LaGdH2Cl4 (space group P-6m2) by r2SCAN+rVV10 → magnetic moment 0.00 μB per atom
C4H12O10Sr (space group P-1) by r2SCAN+rVV10 → mean Bader charge (Sr) 1.71 e, mean Bader charge (H) 0.54 e, mean Bader charge (C) 1.13 e, mean Bader charge (O) -1.27 e
ordered LaSe0.5S0.5 (space group R-3m) by r2SCAN+rVV10 → mean Bader charge (La) 1.55 e, mean Bader charge (Se) -1.47 e, mean Bader charge (S) -1.63 e
Ag2B2Se3S (space group C2) by r2SCAN + SOC → valence spin splitting 43 meV, valence spin splitting coefficient α 0.48 eV Å, conduction spin splitting 0.00 meV, conduction spin splitting coefficient α 0.07 eV Å
TlAg2SnBr8 (space group P-1) by hybrid DFT (HSE06) → sizes of the largest moments within atomic spheres (Br) 0.27 μB, sizes of the largest moments within atomic spheres (Ag) 0.11 μB
RbTlSnTe2 (space group C2/m) by r2SCAN+rVV10 → mean Bader basin volume (Rb) 30.2 Å³, mean Bader basin volume (Tl) 33.8 Å³, mean Bader basin volume (Sn) 35.3 Å³, mean Bader basin volume (Te) 46.6 Å³
SrRu2Si2 (space group I4/mmm) by DFT (r2SCAN) → permittivity at 633 nm (ε1) 2.2, permittivity at 633 nm (ε2) 12
MgReF6 (space group R-3) by r2SCAN shifted to the HSE06 gap → refractive index at 589 nm (across c) 1.52, refractive index at 589 nm (along c) 1.53
CuNiRhS4 (space group Imma) by DFT (r2SCAN) → mean Bader charge (Cu) 0.61 e, mean Bader charge (Ni) 0.77 e, mean Bader charge (Rh) 0.64 e, mean Bader charge (S) -0.50 e
CsZn2HP2O8 (space group Cmce) by DFT (r2SCAN) → electrons per atom (filled shells, Cs 5p) 6.0, band centre from the valence band top (filled shells, Cs 5p) -5.67 eV, electrons per atom (filled shells, Zn 3d) 9.9, band centre from the valence band top (filled shells, Zn 3d) -3.93 eV, electrons per atom (filled shells, H 1s) 0.4, band centre from the valence band top (filled shells, H 1s) -7.37 eV
Y2MnPt4Ga3 (space group P-4m2) by DFT (r2SCAN) → resistivity times mean free path along worst axis 35.3 ×10⁻¹⁶ Ω m²
MgMn2O4 (space group Cm) by r2SCAN+U → elastic constant (C44) 57.0 GPa, elastic constant (C55) 57.3 GPa, elastic constant (C66) 75.7 GPa, elastic constant (C15) -17.0 GPa, elastic constant (C25) 29.8 GPa, elastic constant (C35) 4.9 GPa
Mg7Ag2Ga (space group P3m1) by DFT (r2SCAN) → interband ε2 (0.5 eV) 112, interband ε2 (0.75 eV) 47, interband ε2 (1 eV) 24, interband ε2 (1.25 eV) 17, interband ε2 (1.5 eV) 14, interband ε2 (2 eV) 28
Sr2AgIrO6 (space group P-1) by DFT (r2SCAN) → bulk modulus 100 GPa
Na2Ce2US6 (space group C2/m) by hybrid DFT (HSE06) → calculated least direct gap 2.73 eV
YCo2Si2 (space group I4/mmm) by DFT (r2SCAN) → interband ε2 (3 eV) 12, interband ε2 (5 eV) 7.1
CdPtSbO6 (space group P-31c) by DFT (r2SCAN) → magnetic moment 0.11 μB per atom
SrGaGe (space group P3m1) by DFT (r2SCAN) → volume 25.0 Å³ per atom
NaLi2CoH6 (space group P-3m1) by DFT (r2SCAN) → field gradient Vzz (Na) -3.32 ×10²¹ V/m², field gradient's asymmetry (Na) 0.00, quadrupole coupling size (Na) 8.35 MHz, highest NQR line (Na) 4.17 MHz, field gradient Vzz (Li) 0.194 ×10²¹ V/m², field gradient's asymmetry (Li) 0.00
TlBaFe2Br8 (space group P1) by r2SCAN+U+rVV10 → mean Bader charge (Tl) 0.72 e, mean Bader charge (Ba) 1.58 e, mean Bader charge (Fe) 1.31 e, mean Bader charge (Br) -0.61 e
La3Rh2Sn4 (space group C2/m) by DFT (r2SCAN) → mean interband ε2 from 800 to 2500 nm 28
MgAuO2 (space group P-1) by DFT (r2SCAN) → field gradient Vzz (Mg) 2.04 ×10²¹ V/m², field gradient's asymmetry (Mg) 0.74, quadrupole coupling size (Mg) 9.83 MHz, highest NQR line (Mg) 2.71 MHz
KTl3U2Te6 (space group C2/m) by r2SCAN+rVV10 → nearest neighbours (U–Te) 2.91 Å, nearest neighbours (Tl–Te) 3.31 Å, nearest neighbours (K–Te) 3.38 Å
TiTa4S10 (space group R3m) by r2SCAN+rVV10 → states at the Fermi level per eV per atom of its element (Ti 3d) 1.17, states at the Fermi level per eV per atom of its element (Ta 5d) 1.24, states at the Fermi level per eV per atom of its element (S 3p) 0.16